Within DFT (r2SCAN), a Ga atom (bonded to 4 O; 3.95 Å from the defect) at interstitial H (charge -1; as H on metal; nearest metals Ga at 1.6 Å, Ga at 2.3 Å, Ga at 3.0 Å, Ga at 3.1 Å and Ga at 3.2 Å) in amorphous Ga<sub>2</sub>O<sub>3</sub> (remark: such values missed their lab check; a learned potential made the glass; usually not the lowest form at this charge) is found to have a ⁷¹Ga quadrupolar coupling constant C_Q of -19.7 MHz and an asymmetry parameter of the nuclear quadrupole interaction of 0.83.
A Ga atom (bonded to 5 O; to 4 O without the defect; 3.65 Å from the defect) at interstitial H (charge -1; as H on metal; nearest metals Ga at 1.5 Å, Zn at 2.0 Å, Ga at 3.0 Å, Ga at 3.3 Å and Ga at 3.3 Å) in gallium zinc oxide (amorphous, 5 Ga per 1 Zn) was studied in DFT (r2SCAN) (remark: such values missed their lab check; a learned potential made the glass; usually not the lowest form at this charge; includes a lasting rearrangement of the glass), where its ⁷¹Ga quadrupolar coupling constant C_Q equals 25.7 MHz and its asymmetry parameter of the nuclear quadrupole interaction equals 0.23.
Within HSE06 on r2SCAN geometries, a Ga atom (bonded to 5 O; 3.53 Å from the defect) at an O vacancy (charge 0; the missing O was bonded to 1 In and 2 Ga; nearest metals In at 1.8 Å, Ga at 1.8 Å, Ga at 3.0 Å, Ga at 3.1 Å and Ga at 3.5 Å) in indium gallium oxide (amorphous, 1 In per 5 Ga) (remark: such values missed their lab check; a learned potential made the glass) is found to have a ⁷¹Ga quadrupolar coupling constant C_Q of 10.5 MHz.
Within LAK on r2SCAN geometries, a Ga atom (bonded to 4 O; 3.90 Å from the defect) at an O vacancy holding two H (charge +2; as one H on metal and a hydroxyl; the missing O was bonded to 2 Ga and 2 Zn; nearest metals Ga at 1.9 Å, Zn at 1.9 Å, Ga at 2.4 Å, Zn at 2.5 Å and Zn at 3.3 Å) in amorphous Ga-Zn oxide (Ga:Zn = 2:1) (remark: such values missed their lab check; a learned potential made the glass) is found to have a ⁷¹Ga quadrupolar coupling constant C_Q of 24.1 MHz.
A Ga atom (bonded to 4 O; 3.73 Å from the defect) at interstitial H (charge -1; as H on metal; nearest metals Ga at 1.6 Å, Ga at 2.0 Å, Ga at 2.9 Å, Ga at 3.0 Å and In at 3.1 Å) in indium gallium oxide (amorphous, 1 In per 2 Ga) was studied in HSE06 on r2SCAN geometries (remark: such values missed their lab check; a learned potential made the glass; usually not the lowest form at this charge), where its ⁷¹Ga quadrupolar coupling constant C_Q equals -17.9 MHz.